According to HSE, RuTiGe [#46] (structure optimized with r2SCAN, axes chosen so that b > a > c) has a mean Fermi velocity of 3.18 ×10⁵ m/s.

At the HSE06 on r²SCAN geometries level, an O atom (bonded to 1 In and 2 Ga; 2.63 Å from the defect) at an O vacancy (charge +2; the missing O was bonded to 2 Ga and 1 Zn; nearest metals Zn at 1.6 Å, Ga at 2.3 Å, Ga at 2.3 Å, Ga at 2.6 Å and Ga at 3.2 Å) in amorphous InGaZnO4 (remark: such values missed their lab check; a learned potential made the glass) shows a quadrupole coupling C_Q of ¹⁷O of 4.97 MHz.

At the PBEsol + transition-state theory with r²SCAN vibrations level, the Al adatom on Al/Y-terminated D019 Al3Y(10-10) (bulk-truncated surface, most stable termination) (remark: the same calculation in r2SCAN missed its lab check on pure metals' adatoms) shows a log10 of the defect's own diffusion coefficient in cm²/s at 300 °C (along [001]) of -13.8, a log10 of the surface mass-transport diffusivity δD in cm³/s at 100 °C (along [001], stoichiometric crystal) of -31.6, a log10 of the surface mass-transport diffusivity δD in cm³/s at 300 °C (along [001], stoichiometric crystal) of -24.0 and a log10 of the surface mass-transport diffusivity δD in cm³/s at 400 °C (along [001], stoichiometric crystal) of -21.9.

According to r²SCAN+rVV10, one Mg atom on free-standing monolayer 1T-SnS2 with two S vacancies, one in each face and as close as they can be (remark: not checked against measurements; may not be converged) has a barrier to pass through the sheet from its deepest site of 2.86 eV.

At the BEEF-vdW on rev-vdW-DF2 geometries level, an ordered monolayer of the thiol C10H5F17S (R-SH → RS* + H*, R = 1H,1H,2H,2H-perfluorodecyl, H* on a surface anion) on pristine (101) face of TiO2 in the anatase structure (surface density 3.45 molecules per nm², 2 in each cell) (remark: this kind of calculation missed its lab check; such changes were mostly too negative; protons moved, so the layer isn't quite the equation's product) shows a change in work function on coating (the step in the vacuum level, with no band bending) of 0.31 eV.

According to RPBE//rev-vdW-DF2, the reaction MoHF5* → MoF5* + H* on Mo(110) (remark: this method puts whole depositions too far uphill) has a reaction energy (each species adsorbed separately) of -0.90 eV.

At the DD-r²SCAN level, a substitutional Ti impurity at the Hf site in ordered Hf0.5Zr0.5O2 [#7] (chemically ordered alloy, most stable configuration at every charge state) (remark: not checked against measurements) shows a relaxation volume (charge -1, Fermi level at the valence band top) of -0.7 Å³ and a relaxation volume (charge -1, Fermi level at the conduction band bottom) of -2.8 Å³.

According to r²SCAN, Hg substituting for Al at the Σ7 (321)[-111] symmetric tilt grain boundary in fcc Al (one Hg atom per 0.30 nm² of boundary, pulled along its normal at 0 K with the lateral lattice held, 52-site bicrystal 4.9 Å across at its narrowest with boundaries 14 Å apart, strain counted from the clean bicrystal's length) (remark: not fully relaxed) has a radius of the largest void, to the nearest nucleus (at 18% strain) of 3.0 Å and a largest lateral slip between neighbouring atoms (at 18% strain) of 2.3 Å.

At the transition-state theory on rev-vdW-DF2//r²SCAN+rVV10 level, the ligand transfer F* + TiCl4 → Cl* + TiFCl3, which hands Cl to a top Al atom (originally bonded to 6 F) on α-AlF3(01-12) at its sixfold site (1.92 nm² cell) (remark: r2SCAN+rVV10 missed its lab check on barriers; a higher saddle may lie on the way; a lower path may exist; the products lie above the transition state) shows a log10 of the rate of crossing the barrier in s⁻¹ (from the gas at 1 Torr, per free site, 250 °C) of -0.4, a log10 of the rate of crossing the barrier in s⁻¹ (from the gas at 1 Torr, per free site, 350 °C) of -0.1, a log10 of the rate constant of crossing the barrier in s⁻¹ (from the adsorbed state, 150 °C) of -1.4, a log10 of the rate constant of crossing the barrier in s⁻¹ (from the adsorbed state, 250 °C) of 1.5 and a log10 of the rate constant of crossing the barrier in s⁻¹ (from the adsorbed state, 350 °C) of 3.5.

At the scalar-relativistic r²SCAN level, a single gas-phase pair of neutral Be and Rb atoms (lowest-energy state found, separate α and β spatial orbitals) shows an expectation value of S² (2.4 Å apart) of 0.77, an expectation value of S² (2.6 Å apart) of 0.76, an expectation value of S² (2.8 Å apart) of 0.77 and an expectation value of S² (3 Å apart) of 0.77.

At the HSE06-D3(BJ)//r²SCAN+rVV10 level, the reaction SiCl2(g) + H* → SiHCl2* (insertion in a surface bond) at a surface Si atom that is rebonded to a step on H/Si(001)-(2×1) with rebonded SB-type steps (surface cell area 4.73 nm²) (remark: not checked against measurements) shows an activation barrier (from the adsorbed state) of 0.82 eV, a transition-state energy (relative to the separated reactants) of -0.18 eV, a reverse barrier of 2.04 eV and an overall barrier (largest rise from any state to a later one) of 0.82 eV.

At the scalar-relativistic Hartree-Fock level, a single gas-phase pair of neutral Mn and Ru atoms (pair energy minus the sum of the isolated-atom energies, lowest state found) (remark: not checked against measurements) shows an interaction energy (2 Å apart) of 3.064 eV.

At the LAK on r²SCAN geometries level, an O atom (bonded to 3 Ga at 1.86 to 1.94 Å) in amorphous In-Ga oxide (In:Ga = 1:2) (defect-free, quenched sample 2) (remark: such values missed their lab check; a learned potential made the glass) shows a quadrupole coupling C_Q of ¹⁷O of 4.89 MHz.

According to TASK, InCu4Mg [#216] (remark: not checked against measurements) has a ballistic conductance per area (across the (001) plane) of 0.826 ×10¹⁵ S/m², a ballistic conductance per area (across the (110) plane) of 0.871 ×10¹⁵ S/m², a ballistic conductance per area (across the (111) plane) of 0.835 ×10¹⁵ S/m² and a ballistic conductance per area (mean over all planes) of 0.852 ×10¹⁵ S/m².

At the RPBE level, the fcc Cu(111) / Zr-terminated CuAl2-type Zr2Si(110) junction (listed bottom to top, common cell with 13:3 surface unit cells, peak strain 1.4%, successive crystals' close-packed directions rotated 11°) (remark: the same calculation in r2SCAN missed its lab check; an idealized interface) shows a work of adhesion (between the lower Cu and the upper Zr2Si) of 2.36 J/m².

According to ωB97M-V//r²SCAN+rVV10, butyltrihydroxysilane adsorbed on a-Al2O3 with a surface OH coverage of 7.2 per nm² (1.11 nm² surface unit cell) (remark: not checked against measurements; one patch of a glass that a learned potential made; the slab has a lower form) has a molecular adsorption energy (negative if bound) of -2.02 eV.

At the B2GP-PLYP-D3(BJ)//ωB97X-D3(BJ) level, gaseous WF(OH) (name: fluoro(hydroxo)tungsten) (remark: not checked against measurements; a ground state's spin is unsure) shows a vertical ionization energy of 7.72 eV, an adiabatic ionization energy of 7.67 eV, a vertical electron affinity of 0.59 eV and an adiabatic electron affinity of 0.70 eV.

At the ωB97M-V without VV10//ωB97X-D3(BJ) level, gaseous TiCl2(OEt) (name: dichloro(ethoxo)titanium) shows a dipole moment of 3.77 D.

At the rev-vdW-DF2//r²SCAN+rVV10 level, the reaction P (adatom) + Si (top layer) → P (top layer) + Si (adatom) (an adatom's exchange into the top layer) on 2×1-reconstructed clean Si(001) surface at +3.0% biaxial in-plane strain (surface cell area 2.51 nm²) (remark: not checked against measurements; a bare dimer is flat rather than buckled in some state; its electronic state is in doubt; on this stretched face a flat dimer may be lower) shows a reaction energy of -0.22 eV.

At the HSE06+D3(BJ) level, interstitial H near the interface of h-BN on monolayer MoS2 (0.5 Å into the h-BN from interface 1, bonded to 1 N at charge +1, bonded to 1 S at charge -1, Fermi level at the VBM of monolayer MoS2, against H2 molecules) (remark: one site in one model; not converged with the cell's size; not checked against measurements) shows a formation energy (charge +1) of -0.73 eV.

At the DFT-LDA level, monoclinic ZrO2, space group P21/c, doped with dysprosium (6.25% of cation sites) and containing 1.56% compensating oxygen vacancies (stress-free, Zr30Dy2O63 SQS supercell, one configuration) (remark: not checked against measurements) shows a mean optical permittivity of 5.19.

According to transition-state theory on ωB97M-V//PBE0-D3(BJ), the gas-phase reaction ZnH(NHtBu) → Zn + tBuNH2 (remark: not checked against measurements; spin-contaminated) has a log10 of the high-pressure rate constant in s⁻¹ (200 °C) of -16.9, a log10 of the high-pressure rate constant in s⁻¹ (300 °C) of -11.6 and a log10 of the high-pressure rate constant in s⁻¹ (400 °C) of -7.9.

According to HSE, a vacancy of In next to a vacancy of P in zinc-blende InP [F-43m] (in its lowest form at each charge) has a relaxation volume (charge 0) of -1.3 Å³, a slope of the formation energy with tensile biaxial strain in the (001) plane (charge 0) of 5 meV/%, a slope of the formation energy with tensile strain under uniaxial stress along [110] (charge 0, minimum over orientations) of -8 meV/% and a slope of the formation energy with tensile strain under uniaxial stress along [110] (charge 0, maximum over orientations) of 13 meV/%.

According to r²SCAN, interstitial hydrogen in amorphous indium gallium zinc oxide (In:Ga:Zn = 2:2:1) (site-averaged, EF at the CBM, relative to ½H2) (remark: a learned potential made the glass; not checked against measurements; some of its traps are shallow in r2SCAN, and may ionise in a larger cell) has a formation energy (charge -1) of 0.79 eV.